Calculated properties

gas-phase ion-pair process e⁻ + Sb(NCO)3 → Sb(NCO)2⁺ + NCO⁻ + e⁻ by CCSD(T)//ωB97X-D3(BJ) (remark: not checked against measurements) → thermochemical threshold energy at 0 K 7.84 eV
gas-phase dissociative ionization e⁻ + YH(NEtMe)2 → YH(NEtMe) + NEtMe⁺ (rearranged) + 2 e⁻ by ωB97M-V//ωB97X-D3(BJ) (remark: not checked against measurements) → thermochemical threshold energy at 0 K 8.90 eV
gas-phase dissociative electron attachment e⁻ + SrCp2 → SrCp + Cp⁻ by CCSD(T)//ωB97X-D3(BJ) (remark: not checked against measurements) → thermochemical threshold energy at 0 K 2.05 eV
gas-phase ion-pair formation e⁻ + Mo(NMe2)2 → Mo(NMe2)⁻ + NMe2⁺ (rearranged) + e⁻ by ωB97M-V//ωB97X-D3(BJ) (remark: not checked against measurements) → thermochemical threshold energy at 0 K 8.21 eV
electron-impact ion-pair formation from gas-phase Ni(CO)3(NH3) producing Ni(CO)3⁻ and NH3⁺ by CCSD(T)//ωB97X-D3(BJ) (remark: not checked against measurements; some of this molecule's thresholds have a large triples correction) → thermochemical threshold energy at 0 K 9.88 eV
gas-phase dissociative ionization e⁻ + MnCp(C2Me2)(CO) → Mn(C2Me2)(CO) + Cp⁺ + 2 e⁻, C2Me2: 2-butyne by r²SCAN-D4//ωB97X-D3(BJ) (remark: not checked against measurements; a ground state's spin is unsure) → thermochemical threshold energy at 0 K 11.64 eV
gas-phase ion-pair formation e⁻ + Cu(acac)(py) → Cu(py)⁺ + acac⁻ + e⁻, acac: acetylacetonato, py: pyridine by ωB97M-V//ωB97X-D3(BJ) (remark: not checked against measurements) → thermochemical threshold energy at 0 K 6.74 eV
gas-phase dissociative ionization e⁻ + NbF4(OiPr) → NbF4 + OiPr⁺ (rearranged) + 2 e⁻ by ωB97M-V//ωB97X-D3(BJ) (remark: not checked against measurements) → thermochemical threshold energy at 0 K 9.52 eV
gas-phase ion-pair formation e⁻ + NiCl2(tmeda) → NiCl(tmeda)⁺ + Cl⁻ + e⁻, tmeda: tetramethylethylenediamine by r²SCAN-D4//ωB97X-D3(BJ) (remark: not checked against measurements) → thermochemical threshold energy at 0 K 6.10 eV
gas-phase dissociative electron attachment e⁻ + PtCp2 → PtCp⁻ + Cp by PBE0-D3(BJ)//ωB97X-D3(BJ) (remark: not checked against measurements) → thermochemical threshold energy at 0 K 1.97 eV
the gas-phase dissociative ionization e⁻ + TaCl3(OiPr)2 → TaCl2(OiPr)2⁺ + Cl + 2 e⁻ by PBE0-D3(BJ)//ωB97X-D3(BJ) (remark: not checked against measurements) → thermochemical threshold energy at 0 K 9.64 eV
gas-phase dissociative electron attachment e⁻ + Mg(OH)(dmap) → Mg(dmap) + OH⁻, dmap: 1-dimethylamino-2-propoxo by r²SCAN-D4//ωB97X-D3(BJ) (remark: not checked against measurements) → thermochemical threshold energy at 0 K 3.11 eV
gas-phase dissociative ionization e⁻ + SiEt(NMe2) → SiEt + NMe2⁺ (rearranged) + 2 e⁻ by r²SCAN-D4//ωB97X-D3(BJ) (remark: not checked against measurements) → thermochemical threshold energy at 0 K 9.75 eV
the gas-phase dissociative electron attachment e⁻ + PCl2(NHtBu) → PCl(NHtBu) + Cl⁻ by CCSD(T)//ωB97X-D3(BJ) (remark: not checked against measurements) → thermochemical threshold energy at 0 K -0.07 eV
the gas-phase dissociative ionization e⁻ + Ni(dmae)2 → Ni(dmae) + dmae⁺ (rearranged) + 2 e⁻, dmae: 2-dimethylaminoethoxo by B2GP-PLYP-D3(BJ)//ωB97X-D3(BJ) (remark: not checked against measurements; spin-contaminated; an electronic state is unsure) → thermochemical threshold energy at 0 K 9.88 eV
the gas-phase dissociative electron attachment e⁻ + AsMe2(NEtMe) → AsMe2⁻ + NEtMe by ωB97M-V//ωB97X-D3(BJ) (remark: not checked against measurements) → thermochemical threshold energy at 0 K 1.74 eV
gas-phase ion-pair formation e⁻ + CoCp(chd) → Co(chd)⁺ + Cp⁻ + e⁻, chd: 1,3-cyclohexadiene by PBE0-D3(BJ)//ωB97X-D3(BJ) (remark: not checked against measurements) → thermochemical threshold energy at 0 K 8.08 eV
gas-phase dissociative electron attachment e⁻ + Y(NH2)(OiPr)2 → Y(NH2)(OiPr)⁻ + OiPr by PBE0-D3(BJ)//ωB97X-D3(BJ) (remark: not checked against measurements) → thermochemical threshold energy at 0 K 3.98 eV
gas-phase dissociative electron attachment e⁻ + WHEt5 → WEt5 + H⁻ by ωB97M-V//ωB97X-D3(BJ) (remark: not checked against measurements) → thermochemical threshold energy at 0 K 1.37 eV
gas-phase ion-pair formation e⁻ + LaCl2(NMe2) → LaCl2⁻ + NMe2⁺ (rearranged) + e⁻ by CCSD(T)//ωB97X-D3(BJ) (remark: not checked against measurements) → thermochemical threshold energy at 0 K 8.09 eV
gas-phase dissociative electron attachment e⁻ + Ru(NH2)(hfac)(CO)2 → Ru(NH2)(hfac)(CO)⁻ + CO, hfac: hexafluoroacetylacetonato by PBE0-D3(BJ)//ωB97X-D3(BJ) (remark: not checked against measurements) → thermochemical threshold energy at 0 K -0.71 eV
the gas-phase dissociative ionization e⁻ + SeMe(OSiMe3) → SeMe⁺ + OSiMe3 + 2 e⁻ by PBE0-D3(BJ)//ωB97X-D3(BJ) (remark: not checked against measurements) → thermochemical threshold energy at 0 K 11.50 eV
gas-phase dissociative electron attachment e⁻ + SeH(NHtBu) → Se(NHtBu) + H⁻ by PBE0-D3(BJ)//ωB97X-D3(BJ) (remark: not checked against measurements) → thermochemical threshold energy at 0 K 2.04 eV
the gas-phase dissociative ionization e⁻ + Sc(iPr)Cl2 → ScCl2 + iPr⁺ + 2 e⁻ by ωB97M-V//ωB97X-D3(BJ) (remark: not checked against measurements; unsure, as CCSD(T) disagrees) → thermochemical threshold energy at 0 K 9.89 eV
the gas-phase dissociative ionization e⁻ + SiCl3(iPr-amd) → SiCl2(iPr-amd) + Cl⁺ + 2 e⁻, iPr-amd: N,N'-diisopropylacetamidinato by PBE0-D3(BJ)//ωB97X-D3(BJ) (remark: not checked against measurements) → thermochemical threshold energy at 0 K 17.38 eV
gas-phase dissociative electron attachment e⁻ + SiMe3(CF3) → SiMe2(CF3)⁻ + CH3 by CCSD(T)//ωB97X-D3(BJ) (remark: not checked against measurements) → thermochemical threshold energy at 0 K 2.22 eV
gas-phase dissociative electron attachment e⁻ + Ni(Me-amd)2 → Ni(Me-amd)⁻ (rearranged) + Me-amd, Me-amd: N,N'-dimethylacetamidinato by PBE0-D3(BJ)//ωB97X-D3(BJ) (remark: not checked against measurements; lacks the spin-orbit correction) → thermochemical threshold energy at 0 K 3.08 eV
gas-phase dissociative electron attachment e⁻ + Mn(EtCp)(OH) → Mn(EtCp) + OH⁻ by ωB97M-V//ωB97X-D3(BJ) (remark: not checked against measurements) → thermochemical threshold energy at 0 K 2.58 eV
the gas-phase dissociative electron attachment e⁻ + SeCl(NiPr2) → SeCl + NiPr2⁻ by ωB97M-V//ωB97X-D3(BJ) (remark: not checked against measurements) → thermochemical threshold energy at 0 K 1.55 eV
the gas-phase dissociative electron attachment e⁻ + TaCl4(NiPr2) → TaCl4⁻ + NiPr2 by r²SCAN-D4//ωB97X-D3(BJ) (remark: not checked against measurements; a ground state's spin is unsure) → thermochemical threshold energy at 0 K 1.44 eV
gas-phase dissociative ionization e⁻ + ScCl2(OiPr) → ScCl(OiPr)⁺ + Cl + 2 e⁻ by CCSD(T)//ωB97X-D3(BJ) (remark: not checked against measurements) → thermochemical threshold energy at 0 K 11.56 eV
gas-phase dissociative electron attachment e⁻ + Ta(CH2SiMe3)Cl4 → TaCl4 + CH2SiMe3⁻ by PBE0-D3(BJ)//ωB97X-D3(BJ) (remark: not checked against measurements) → thermochemical threshold energy at 0 K 1.87 eV